Computed values

KCoMnAs2 in #119 by PET-OMat-S (machine-learned potential) => c44 20.40 GPa
SnGeSi in P3m1, neutral Ge vacancy (next to 4 Si), 24-atom cell, from the pure elements by optB88-vdW (remark: doubtful: it includes the strain energy of another functional's geometry) => formation energy 1.39 eV
Zr2TiS3Se3 in R3, sheet, 2 layers by PBE+D3(BJ) => EA 5.39 eV
ordered Li2Zr0.5Ti0.5O3 in #5 by PBE+U => conduction-band effective mass 0.98 mₑ